Simulation summary

Sr3Fe2O5 (Immm) | derived from displacements and Berry phases for the dielectric response (r2SCAN+U) | ω_min of the polar optical modes: 117 1/cm
pyrochlore Hf2La2O7 (Fd-3m), element: La | r2SCAN, harmonic | lowest optical phonon frequency ω_opt(Γ) in r2SCAN (< 0 if imaginary): 52 1/cm | r2SCAN wavenumber of the highest optical mode at Γ excluding the non-analytical term: 756 1/cm | r2SCAN minimum phonon frequency ω_min over cell-doubling modes (< 0 if imaginary): 53 1/cm | phonon ω_min (r2SCAN, negative if imaginary, else 0): 0 1/cm | highest lattice vibrational frequency from the r2SCAN meta-GGA: 760 1/cm | ⟨ω_ph⟩ (r2SCAN): 308 1/cm [expt.: highest zone-centre phonon = 755 cm⁻¹ (pyrochlore, powder, highest Raman-active mode, F2g, Raman spectroscopy)]
SbScTe (Pnma) | HSEsol | average volume per atom: 24.4 A^3/atom
β-Ga2O3 | r2SCANh (remark: without LO-TO splitting) | maximum zone-center phonon frequency (no LO-TO splitting): 777 1/cm [expt.: highest zone-centre phonon = 766.7 cm⁻¹ (β, 298 K, Ag(10), highest Raman-active mode)]
Ba4Nb25O40 (P2/m) | GGA-PBEsol | shear elastic modulus: 90 GPa | Young's modulus of elasticity: 232 GPa
Sc6Se2Te(10-3) (P21/c) | r²SCAN | E_surf: 0.83 J/m2
ordered Mg0.4Cd0.6Se (Cmc21), temperature: 300 | Boltzmann equation in r2SCAN+rVV10 | orientation-averaged phonon thermal conductivity at 300 K from r²SCAN Boltzmann transport calculations: 3.53 W/mK | smallest principal value of the lattice thermal conductivity tensor at 300 K from the Boltzmann transport equation with r²SCAN: 2.73 W/mK | κ_L,max/κ_L,min at 300 K (r2SCAN, BTE): 1.54 | mean fractional phonon linewidth ⟨Γ/ω⟩ at T = 300 K from vdW-corrected r²SCAN: 1.5 %
spinel MgSc2Se4 (Fd-3m) | a model fitted to full electron-phonon transport (PBEsol, on bands fitted to HSE06's, with spin-orbit coupling) | maximum p-type power factor (direction-averaged, from a model fitted to full matrix elements): 5.6 μW/(cm K²)
BiKO2 (C2/c) | r²SCAN | enthalpy of formation: -1.50 eV/atom
SrMgCl4 (I41/a) | HSE | calculated smallest direct gap: 6.62 eV
wurtzite BeO (P63mc), (10-10) surface | r²SCAN | E_vac − E_VBM: 7.35 eV
GeTe(130) (Cmcm) | r2SCAN+D4 | electron work function: 4.24 eV [expt.: GeTe (R3m): work function = 4.8 eV (2e+20 carriers per cm³, p-type, from Al-Al2O3-GeTe junction, tunnelling)]